Relaxed structures from a DFT study of Ni at the Σ5 (210)[001] symmetric tilt grain boundary in fcc Al

They can include metastable forms and reference structures, such as a clean host or a free molecule. Learned potentials proposed many of the starting structures, and made any amorphous part.

A slab (Al159), relaxed in r2SCAN with the first 25 atoms held:
159
Lattice="9.9866 4.4662 0 0 8.9323 0 0 0 40.95" pbc="T T F"
Al 3.992 1.817 18.054
Al 1.994 6.284 18.054
Al 5.989 6.284 18.054
Al 9.984 6.284 18.054
Al 7.987 10.75 18.054
Al 1.994 3.62 18.771
Al 5.989 3.62 18.771
Al 3.992 8.086 18.771
Al 7.987 8.086 18.771
Al 9.984 12.552 18.771
Al 1.994 0.985 20.053
Al 3.992 5.451 20.053
Al 7.987 5.451 20.053
Al 5.989 9.917 20.053
Al 9.984 9.917 20.053
Al 1.994 3.634 21.32
Al 5.989 3.634 21.32
Al 3.992 8.1 21.32
Al 7.987 8.1 21.32
Al 9.984 12.566 21.32
Al 3.992 1.834 22.014
Al 1.994 6.3 22.014
Al 5.989 6.3 22.014
Al 9.984 6.3 22.014
Al 7.987 10.767 22.014
Al 0.005 0.958 6.479
Al 2.001 5.424 6.478
Al 5.997 5.424 6.478
Al 3.998 9.889 6.479
Al 7.993 9.891 6.478
Al 2.004 2.751 7.156
Al 5.999 2.751 7.154
Al 0.007 7.217 7.156
Al 4.001 7.216 7.157
Al 7.996 7.216 7.156
Al 0.003 4.505 8.162
Al 3.998 4.505 8.162
Al 7.992 4.504 8.163
Al 2 8.97 8.163
Al 5.995 8.97 8.162
Al 0.002 1.836 9.058
Al 3.997 1.837 9.058
Al 2 6.302 9.058
Al 5.995 6.302 9.057
Al 7.992 10.768 9.058
Al 1.999 3.575 9.945
Al 5.994 3.575 9.944
Al 0.001 8.041 9.945
Al 3.996 8.041 9.945
Al 7.99 8.041 9.944
Al 0.004 5.356 10.843
Al 3.998 5.357 10.843
Al 7.992 5.356 10.843
Al 2.001 9.822 10.843
Al 5.995 9.822 10.843
Al 0.003 2.677 11.734
Al 3.998 2.678 11.733
Al 2.001 7.144 11.734
Al 5.995 7.144 11.734
Al 7.993 11.61 11.734
Al 0.001 0.002 12.633
Al 1.998 4.468 12.633
Al 5.992 4.468 12.632
Al 3.995 8.935 12.632
Al 7.99 8.934 12.632
Al 1.995 1.798 13.537
Al 3.992 6.265 13.537
Al 7.987 6.264 13.537
Al 5.989 10.731 13.537
Al 9.984 10.731 13.537
Al 3.993 3.599 14.436
Al 7.987 3.599 14.437
Al 1.996 8.066 14.436
Al 5.99 8.065 14.436
Al 9.985 8.064 14.437
Al 1.996 5.392 15.328
Al 5.99 5.392 15.328
Al 9.985 5.393 15.328
Al 3.993 9.859 15.327
Al 7.987 9.858 15.328
Al 1.997 2.699 16.187
Al 5.99 2.7 16.187
Al 3.994 7.166 16.186
Al 7.988 7.165 16.187
Al 9.985 11.631 16.186
Al 3.992 4.517 17.129
Al 7.987 4.517 17.13
Al 1.995 8.983 17.128
Al 5.988 8.982 17.128
Al 9.984 8.982 17.129
Al 3.993 4.531 22.956
Al 7.986 4.533 22.955
Al 1.992 9 22.957
Al 5.989 8.998 22.955
Al 9.982 8.999 22.957
Al 1.994 2.712 23.896
Al 5.987 2.711 23.896
Al 3.992 7.179 23.892
Al 7.987 7.178 23.898
Al 9.98 11.644 23.892
Al 3.987 9.874 24.749
Al 1.988 5.407 24.75
Al 5.985 5.408 24.752
Al 9.976 5.407 24.753
Al 7.981 9.872 24.752
Al 7.985 3.616 25.648
Al 1.99 8.084 25.644
Al 5.985 8.079 25.644
Al 3.987 3.613 25.655
Al 9.981 8.079 25.654
Al 1.994 1.808 26.543
Al 3.988 6.277 26.537
Al 7.986 6.276 26.549
Al 9.984 10.741 26.541
Al 5.987 10.741 26.55
Al 5.989 4.486 27.439
Al 9.981 4.488 27.444
Al 3.986 8.955 27.441
Al 7.979 8.953 27.442
Al 1.99 4.478 27.45
Al 1.993 7.164 28.328
Al 5.986 7.157 28.343
Al 9.98 7.151 28.349
Al 7.984 11.619 28.344
Al 3.99 2.686 28.352
Al 3.99 5.373 29.216
Al 5.97 9.834 29.246
Al 9.978 9.839 29.214
Al 1.989 0.909 29.252
Al 7.997 5.366 29.251
Al 1.989 3.576 30.134
Al 5.995 3.571 30.114
Al 3.988 8.05 30.122
Al 7.971 8.035 30.117
Al 9.98 12.514 30.124
Al 5.974 6.25 31.022
Al 1.985 6.279 31.003
Al 7.984 10.719 31.019
Al 0.03 1.83 31.096
Al 3.944 1.825 31.1
Al 3.974 4.516 31.868
Al 7.982 4.529 31.918
Al 1.99 9.009 31.926
Al 5.98 8.994 31.919
Al 9.984 8.985 31.869
Al 6.001 2.718 32.793
Al 3.992 7.167 32.79
Al 7.96 7.186 32.792
Al 9.968 11.636 32.787
Al 1.986 5.368 33.715
Al 5.951 5.391 33.825
Al 9.985 5.367 33.804
Al 3.979 9.826 33.806
Al 8.006 9.862 33.815
Al 0.077 3.548 34.36
Al 3.897 3.542 34.356
Al 7.974 3.615 34.494
Al 1.989 8.027 34.472
Al 5.995 8.076 34.492

A slab (Al159Ni), relaxed in r2SCAN with the first 25 atoms held:
160
Lattice="9.9866 4.4662 0 0 8.9323 0 0 0 40.95" pbc="T T F"
Al 3.992 1.818 18.054
Al 1.994 6.284 18.054
Al 5.989 6.284 18.054
Al 9.984 6.283 18.054
Al 7.986 10.75 18.054
Al 1.994 3.62 18.771
Al 5.989 3.62 18.771
Al 3.992 8.086 18.771
Al 7.986 8.086 18.771
Al 9.984 12.552 18.771
Al 1.994 0.985 20.053
Al 3.992 5.451 20.053
Al 7.986 5.451 20.053
Al 5.989 9.917 20.053
Al 9.984 9.917 20.053
Al 1.994 3.634 21.32
Al 5.989 3.634 21.32
Al 3.992 8.1 21.32
Al 7.986 8.1 21.32
Al 9.984 12.566 21.32
Al 3.992 1.835 22.014
Al 1.994 6.3 22.014
Al 5.989 6.3 22.014
Al 9.984 6.3 22.014
Al 7.986 10.767 22.014
Al 0.003 0.955 6.478
Al 2.001 5.422 6.479
Al 5.995 5.423 6.476
Al 3.997 9.888 6.477
Al 7.99 9.888 6.477
Al 2.003 2.748 7.156
Al 5.997 2.749 7.155
Al 0.006 7.215 7.156
Al 4 7.214 7.156
Al 7.994 7.215 7.154
Al 0.001 4.502 8.162
Al 3.997 4.503 8.162
Al 7.991 4.503 8.161
Al 1.999 8.968 8.162
Al 5.993 8.969 8.162
Al 0.001 1.834 9.058
Al 3.996 1.834 9.057
Al 1.999 6.3 9.058
Al 5.993 6.3 9.057
Al 7.991 10.767 9.057
Al 1.998 3.573 9.945
Al 5.992 3.573 9.944
Al 0.001 8.039 9.944
Al 3.994 8.039 9.945
Al 7.989 8.039 9.944
Al 0.002 5.355 10.844
Al 3.997 5.355 10.844
Al 7.991 5.354 10.842
Al 1.999 9.82 10.843
Al 5.995 9.821 10.842
Al 0.002 2.675 11.734
Al 3.998 2.676 11.733
Al 2 7.143 11.735
Al 5.994 7.142 11.734
Al 7.991 11.608 11.733
Al 0 0 12.632
Al 1.998 4.467 12.633
Al 5.991 4.467 12.632
Al 3.995 8.933 12.631
Al 7.989 8.932 12.633
Al 1.994 1.796 13.537
Al 3.992 6.264 13.537
Al 7.986 6.263 13.537
Al 5.989 10.73 13.536
Al 9.983 10.73 13.537
Al 3.993 3.598 14.437
Al 7.986 3.597 14.435
Al 1.996 8.064 14.436
Al 5.989 8.064 14.437
Al 9.984 8.063 14.437
Al 1.995 5.392 15.327
Al 5.989 5.392 15.328
Al 9.984 5.392 15.328
Al 3.992 9.858 15.327
Al 7.987 9.858 15.328
Al 1.996 2.699 16.188
Al 5.991 2.699 16.186
Al 3.993 7.165 16.186
Al 7.988 7.165 16.187
Al 9.985 11.631 16.186
Al 3.992 4.517 17.13
Al 7.986 4.516 17.128
Al 1.995 8.982 17.129
Al 5.989 8.983 17.128
Al 9.983 8.982 17.129
Al 3.992 4.534 22.955
Al 7.984 4.532 22.957
Al 1.995 8.999 22.955
Al 5.988 8.999 22.953
Al 9.982 8.999 22.958
Al 1.996 2.712 23.895
Al 5.985 2.714 23.897
Al 3.993 7.18 23.895
Al 7.981 7.179 23.894
Al 9.982 11.646 23.894
Al 9.978 5.41 24.748
Al 1.992 5.411 24.751
Al 5.98 5.407 24.755
Al 3.989 9.873 24.755
Al 7.977 9.875 24.752
Al 7.98 3.619 25.646
Al 1.992 8.086 25.645
Al 9.979 8.085 25.647
Al 3.988 3.617 25.653
Al 5.985 8.084 25.651
Al 1.994 1.815 26.542
Al 3.987 6.283 26.55
Al 7.983 6.281 26.542
Al 5.988 10.747 26.55
Al 9.982 10.753 26.534
Al 1.991 4.488 27.441
Al 5.979 4.492 27.445
Al 9.978 4.494 27.431
Al 3.99 8.959 27.446
Al 7.981 8.956 27.444
Al 3.993 2.696 28.35
Al 1.996 7.165 28.347
Al 5.981 7.163 28.347
Al 9.982 7.164 28.337
Al 7.977 11.628 28.345
Al 1.998 0.909 29.23
Al 3.99 5.372 29.248
Al 7.974 5.374 29.231
Al 5.977 9.839 29.244
Al 9.982 9.849 29.204
Al 2.007 3.582 30.119
Al 5.98 3.584 30.145
Al 7.963 8.043 30.119
Al 3.989 8.05 30.146
Al 9.979 12.532 30.1
Al 1.99 6.277 31.037
Al 5.973 6.273 31.047
Al 9.977 6.292 31.029
Al 7.97 10.744 31.039
Al 3.99 1.804 31.051
Al 9.971 9.028 31.804
Al 3.978 4.518 31.941
Al 7.976 4.545 31.909
Al 1.988 9.009 31.91
Al 5.985 8.982 31.938
Al 9.975 11.722 32.741
Al 6.01 2.696 32.848
Al 3.956 7.167 32.839
Al 1.997 2.723 32.855
Al 7.967 7.191 32.853
Al 1.774 5.342 33.841
Al 5.988 5.426 33.837
Al 9.975 5.501 33.836
Ni 9.975 7.996 33.847
Al 8.184 9.81 33.834
Al 3.975 9.895 33.84
Al 8.031 3.602 34.482
Al 3.989 3.66 34.514
Al 1.937 8.062 34.477
Al 5.978 8.131 34.51

A slab (Al159), relaxed in r2SCAN with the first 25 atoms held:
159
Lattice="9.9866 4.4662 0 0 8.9323 0 0 0 40.95" pbc="T T F"
Al 3.992 1.817 18.054
Al 1.994 6.284 18.054
Al 5.989 6.284 18.054
Al 9.984 6.284 18.054
Al 7.987 10.75 18.054
Al 1.994 3.62 18.771
Al 5.989 3.62 18.771
Al 3.992 8.086 18.771
Al 7.987 8.086 18.771
Al 9.984 12.552 18.771
Al 1.994 0.985 20.053
Al 3.992 5.451 20.053
Al 7.987 5.451 20.053
Al 5.989 9.917 20.053
Al 9.984 9.917 20.053
Al 1.994 3.634 21.32
Al 5.989 3.634 21.32
Al 3.992 8.1 21.32
Al 7.987 8.1 21.32
Al 9.984 12.566 21.32
Al 3.992 1.834 22.014
Al 1.994 6.3 22.014
Al 5.989 6.3 22.014
Al 9.984 6.3 22.014
Al 7.987 10.767 22.014
Al 0.002 0.954 6.481
Al 2 5.421 6.483
Al 5.994 5.423 6.479
Al 3.995 9.886 6.481
Al 7.989 9.887 6.479
Al 2.001 2.747 7.159
Al 5.997 2.748 7.158
Al 0.005 7.214 7.159
Al 4 7.213 7.159
Al 7.994 7.213 7.157
Al 0 4.501 8.164
Al 3.996 4.502 8.165
Al 7.99 4.502 8.163
Al 1.998 8.966 8.165
Al 5.992 8.967 8.165
Al 0 1.834 9.06
Al 3.995 1.834 9.06
Al 1.998 6.299 9.061
Al 5.993 6.299 9.06
Al 7.99 10.766 9.058
Al 1.997 3.572 9.947
Al 5.992 3.572 9.946
Al -0.001 8.038 9.946
Al 3.994 8.038 9.947
Al 7.989 8.038 9.946
Al 0.001 5.354 10.846
Al 3.996 5.354 10.846
Al 7.99 5.354 10.844
Al 1.999 9.82 10.845
Al 5.995 9.819 10.844
Al 0.001 2.675 11.735
Al 3.997 2.675 11.735
Al 1.999 7.142 11.737
Al 5.993 7.141 11.736
Al 7.991 11.608 11.734
Al -0.001 -0.001 12.633
Al 1.997 4.466 12.634
Al 5.991 4.466 12.634
Al 3.994 8.932 12.633
Al 7.989 8.932 12.633
Al 1.994 1.796 13.538
Al 3.991 6.263 13.538
Al 7.986 6.263 13.538
Al 5.989 10.729 13.538
Al 9.983 10.729 13.538
Al 3.992 3.597 14.438
Al 7.986 3.597 14.437
Al 1.995 8.063 14.438
Al 5.989 8.064 14.438
Al 9.984 8.063 14.437
Al 1.995 5.391 15.328
Al 5.989 5.391 15.328
Al 9.984 5.392 15.328
Al 3.992 9.857 15.327
Al 7.987 9.858 15.329
Al 1.996 2.699 16.188
Al 5.991 2.699 16.188
Al 3.993 7.164 16.186
Al 7.988 7.165 16.186
Al 9.985 11.631 16.187
Al 3.992 4.517 17.131
Al 7.986 4.516 17.131
Al 1.994 8.982 17.13
Al 5.989 8.982 17.128
Al 9.983 8.982 17.128
Al 3.992 4.535 22.957
Al 7.985 4.532 22.958
Al 1.994 9 22.954
Al 5.99 8.998 22.956
Al 9.982 8.998 22.958
Al 1.997 2.711 23.895
Al 5.987 2.713 23.896
Al 3.994 7.179 23.894
Al 7.984 7.177 23.895
Al 9.984 11.643 23.899
Al 1.992 5.409 24.753
Al 5.984 5.405 24.751
Al 9.98 5.407 24.752
Al 3.988 9.872 24.755
Al 7.983 9.873 24.755
Al 7.986 3.615 25.645
Al 1.99 8.084 25.643
Al 9.982 8.083 25.649
Al 3.986 3.615 25.654
Al 5.99 8.083 25.653
Al 1.992 1.815 26.545
Al 3.994 6.281 26.542
Al 7.989 6.28 26.544
Al 5.989 10.746 26.538
Al 9.985 10.741 26.551
Al 1.988 4.484 27.445
Al 5.986 4.486 27.431
Al 9.981 4.489 27.437
Al 3.986 8.952 27.434
Al 7.989 8.953 27.448
Al 3.986 2.687 28.347
Al 1.987 7.156 28.332
Al 5.992 7.157 28.346
Al 7.99 11.62 28.331
Al 9.983 7.162 28.351
Al 1.99 0.9 29.228
Al 3.995 5.365 29.224
Al 7.985 5.368 29.229
Al 5.978 9.832 29.22
Al 9.982 9.814 29.27
Al 1.99 3.578 30.145
Al 5.986 3.568 30.115
Al 3.988 8.033 30.114
Al 7.987 8.04 30.145
Al 9.981 12.509 30.12
Al 3.964 1.795 31.035
Al 1.98 6.263 31.005
Al 6.006 6.263 31.035
Al 9.978 6.27 31.03
Al 7.988 10.73 31.008
Al 4 4.521 31.88
Al 7.975 4.507 31.89
Al 1.993 8.971 31.894
Al 5.967 8.983 31.882
Al 9.973 8.967 32.039
Al 5.958 2.724 32.779
Al 4.009 7.192 32.776
Al 9.977 11.629 32.815
Al 1.935 2.728 32.865
Al 8.033 7.194 32.87
Al 9.977 5.347 33.736
Al 2.051 5.448 33.71
Al 7.913 9.913 33.708
Al 5.996 5.438 33.804
Al 3.968 9.905 33.803
Al 3.978 3.645 34.475
Al 7.958 3.62 34.481
Al 2.014 8.082 34.477
Al 5.988 8.115 34.476
